Computed values

Q: What does binary-encounter-Bethe (BEB) theory on Hartree-Fock orbitals with an ωB97M-V threshold give for gaseous BH3(py) (name: trihydrido(pyridine)boron) (remark: not checked against measurements)?
A: The maximum total electron ionization cross section σ_max is 14.6 Å² and the peak position of the electron-impact ionization cross section is 74 eV.

Q: What does binary-encounter-Bethe (BEB) theory on Hartree-Fock orbitals with an ωB97M-V threshold give for gaseous SnCl3(NCO) (name: trichloro(isocyanato)tin) (remark: not checked against measurements)?
A: The maximum total electron ionization cross section σ_max is 15.2 Å² and the peak position of the electron-impact ionization cross section is 78 eV.

Q: What does binary-encounter-Bethe (BEB) theory on Hartree-Fock orbitals with an ωB97M-V threshold give for gaseous GaH(NH3) (name: amminehydridogallium) (remark: not checked against measurements)?
A: The maximum total electron ionization cross section σ_max is 7.46 Å² and the peak position of the electron-impact ionization cross section is 63 eV.

Q: What does binary-encounter-Bethe (BEB) theory on Hartree-Fock orbitals with an ωB97M-V threshold give for gaseous YBr (name: yttrium monobromide) (remark: not checked against measurements; Hartree-Fock's electronic state may differ from DFT's)?
A: The maximum total electron ionization cross section σ_max is 10.3 Å² and the peak position of the electron-impact ionization cross section is 48 eV.

Q: What does binary-encounter-Bethe (BEB) theory on Hartree-Fock orbitals with an ωB97M-V threshold give for gaseous TaF2Cl2 (name: dichlorodifluorotantalum) (remark: not checked against measurements; Hartree-Fock's electronic state may differ from DFT's)?
A: The maximum total electron ionization cross section σ_max is 11.2 Å² and the peak position of the electron-impact ionization cross section is 85 eV.

Task: estimate the binary-encounter-Bethe (BEB) theory on Hartree-Fock orbitals with an ωB97M-V threshold result for gaseous NClBr (name: bromochloronitrogen) (remark: not checked against measurements).
Answer: maximum total electron ionization cross section σ_max 8.50 Å² and peak position of the electron-impact ionization cross section 71 eV

Task: estimate the binary-encounter-Bethe (BEB) theory on Hartree-Fock orbitals with an ωB97M-V threshold result for gaseous CoF2 (name: cobalt difluoride) (remark: not checked against measurements; Hartree-Fock's electronic state may differ from DFT's).
Answer: maximum total electron ionization cross section σ_max 4.99 Å² and peak position of the electron-impact ionization cross section 127 eV

Task: estimate the binary-encounter-Bethe (BEB) theory on Hartree-Fock orbitals with an ωB97M-V threshold result for gaseous SOCl (name: chlorooxosulfur) (remark: not checked against measurements).
Answer: maximum total electron ionization cross section σ_max 7.07 Å² and peak position of the electron-impact ionization cross section 80 eV